Calculated properties

At the DFT (LDA) level, Sc$_{2}$TiGa$_{9}$ in P4/mmm shows a density of electronic states g(E) within roughly 0.4 eV on either side of the Fermi level of 0.411 states/eV per atom.

At the DFT (r2SCAN) level, Co on the Ir site in BaIr$_{2}$RhGa$_{4}$ in R$\bar{3}$m (site fraction 1/8) shows a density of electronic states g(E) within roughly 0.4 eV on either side of the Fermi level of 0.433 states/eV per atom.

At the HISS level, Mn$_{3}$FeNi$_{12}$ in Cmmm shows a density of electronic states g(E) within roughly 0.4 eV on either side of the Fermi level of 0.225 states/eV per atom, an electron spin polarization in an energy window around E$_{F}$ of -20.74 % and a largest atomic spin magnetic moment of 4.000 μ_B.

At the DFT (r2SCAN) level, Ta$_{2}$VRu$_{5}$ in Pbam shows a density of electronic states g(E) within roughly 0.4 eV on either side of the Fermi level of 0.495 states/eV per atom.

At the OFR2 level, Pt$_{4}$Pd$_{5}$In$_{4}$ in P$\bar{1}$ shows a density of electronic states g(E) within roughly 0.4 eV on either side of the Fermi level of 0.433 states/eV per atom.

At the DFT (LDA) level, Cd on the In site in Ti$_{4}$InN$_{2}$S in P$\bar{6}$m2 (site fraction 1/4) shows a density of electronic states g(E) within roughly 0.4 eV on either side of the Fermi level of 0.483 states/eV per atom.

According to DFT (r2SCAN), Fe$_{6}$PtPdNi$_{2}$ in P4mm has a density of electronic states g(E) within roughly 0.4 eV on either side of the Fermi level of 0.635 states/eV per atom, an electron spin polarization in an energy window around E$_{F}$ of -60.77 % and a largest atomic spin magnetic moment of 3.234 μ_B.

At the DFT (r2SCAN) level, MoRh4 in I4/mmm shows a density of electronic states g(E) within roughly 0.4 eV on either side of the Fermi level of 1.078 states/eV per atom, a G$_{H}$ of 145.2 GPa, an isotropic Young's modulus in the Voigt–Reuss–Hill (VRH) scheme of 370.7 GPa, an elastic stiffness c11 of 504.8 GPa, an elastic stiffness c12 of 119.9 GPa and an elastic stiffness c13 of 198.6 GPa.

According to r²SCAN+rVV10, a neutral Zn-on-Al antisite (site 2 of 3) in Ta$_{2}$Zn$_{3}$Al$_{3}$ in Pmmm (simulation box of 32 atoms) has a density of electronic states g(E) within roughly 0.4 eV on either side of the Fermi level of 0.266 states/eV per atom.

According to DFT-PBEsol, Ni on the Pd site (next to 4 Pd and 8 V) in V$_{2}$Pd$_{3}$ in I4/mmm (site fraction 1/15) has a density of electronic states g(E) within roughly 0.4 eV on either side of the Fermi level of 0.974 states/eV per atom.

According to optB88-vdW, NiCo$_{2}$Si$_{2}$ in Pmma has a density of electronic states g(E) within roughly 0.4 eV on either side of the Fermi level of 0.611 states/eV per atom.

According to DFT (r2SCAN), Rh on the Ir site (next to 10 Ir and 2 Ti) in TiIr$_{7}$ in Fm$\bar{3}$m (site fraction 1/28) has a density of electronic states g(E) within roughly 0.4 eV on either side of the Fermi level of 0.708 states/eV per atom.

According to r²SCAN+SOC, a neutral Ag-on-Au antisite (10-fold site) in Au$_{7}$Ag$_{2}$In$_{2}$ in C2/m (simulation box of 33 atoms) has a density of electronic states g(E) within roughly 0.4 eV on either side of the Fermi level of 0.301 states/eV per atom.

At the DFT-PBEsol level, Nb$_{4}$MnFe$_{5}$Al$_{2}$ in Amm2 shows a density of electronic states g(E) within roughly 0.4 eV on either side of the Fermi level of 0.943 states/eV per atom, an electron spin polarization in an energy window around E$_{F}$ of 19.70 %, a G$_{H}$ of 107.2 GPa, an isotropic Young's modulus in the Voigt–Reuss–Hill (VRH) scheme of 274.9 GPa, a highest zone-center phonon frequency of the computed cell of 449.9 1/cm and a largest atomic spin magnetic moment of 1.568 μ_B.

According to DFT-PBEsol, Al on the Ge site (site 1 of 3) in La$_{2}$Ni$_{3}$PtGe$_{4}$ in C222 (site fraction 1/12) has a density of electronic states g(E) within roughly 0.4 eV on either side of the Fermi level of 0.615 states/eV per atom.

According to vdW-DF-cx, a substitutional Rh atom in alpha-Sn (site fraction 1/32) has a density of electronic states g(E) within roughly 0.4 eV on either side of the Fermi level of 0.243 states/eV per atom.

According to hybrid DFT (HSE06), Ca8PtIn2 in P-1 has a density of electronic states g(E) within roughly 0.4 eV on either side of the Fermi level of 0.576 states/eV per atom.

According to DFT (LDA), Ba2In5Ga3 in P-4m2 has a density of electronic states g(E) within roughly 0.4 eV on either side of the Fermi level of 0.321 states/eV per atom.

At the DFT (r2SCAN) level, CrFe$_{4}$Rh in F$\bar{4}$3m shows a density of electronic states g(E) within roughly 0.4 eV on either side of the Fermi level of 0.942 states/eV per atom, an electron spin polarization in an energy window around E$_{F}$ of 38.97 % and a largest atomic spin magnetic moment of 3.221 μ_B.

At the MS-B86bl level, a neutral Sr vacancy (site 1 of 2) in Sr$_{3}$Mg$_{3}$Ga$_{8}$ in C2/m (simulation box of 28 atoms) shows a density of electronic states g(E) within roughly 0.4 eV on either side of the Fermi level of 0.317 states/eV per atom.

According to DFT-PBEsol, BaCa$_{3}$Ru$_{4}$O$_{12}$ in Pm has a density of electronic states g(E) within roughly 0.4 eV on either side of the Fermi level of 0.599 states/eV per atom, an electron spin polarization in an energy window around E$_{F}$ of -11.82 % and a ΔE$_{mix}$ vs. Pnma CaRuO$_{3}$ and Pnma BaRuO$_{3}$ of 27.52 meV atom⁻¹.

At the hybrid DFT (HSE06) level, Cd on the Ga site in Ti$_{4}$NiGaN$_{2}$ in P$\bar{6}$m2 (site fraction 1/4) shows a density of electronic states g(E) within roughly 0.4 eV on either side of the Fermi level of 0.471 states/eV per atom.

According to optB88-vdW, Lu on the Ba site in Ba$_{2}$CdReO$_{6}$ in Fm$\bar{3}$m (site fraction 1/8) has a density of electronic states g(E) within roughly 0.4 eV on either side of the Fermi level of 0.413 states/eV per atom, an electron spin polarization in an energy window around E$_{F}$ of 59.15 %, a net spin magnetization integrated over the cell of 5.044 μ_B and a largest atomic spin magnetic moment of 0.908 μ_B.

At the DFT-PBEsol level, Al substituting for Pt in Ca3Pt2Ga4 in C2/m (1 in 6) shows a density of electronic states g(E) within roughly 0.4 eV on either side of the Fermi level of 0.492 states/eV per atom.